Calculated properties

## zinc silicon nitride (ZnSiN2) in R3m
PBEsol on HSE06 bands + SOC results
isotropically averaged electron mobility μe at 300 K: 757.0 cm²/Vs
basal-plane electron mobility at 300 K: 889.0 cm²/Vs
μe,∥c (300 K): 493.0 cm²/Vs
average electron mobility in the strained plane at 300 K: 889.0 cm²/Vs
300 K electron mobility, perpendicular to the plane of strain: 493.0 cm²/Vs
300 K hole mobility μp, avg. over crystal directions: 46.02 cm²/Vs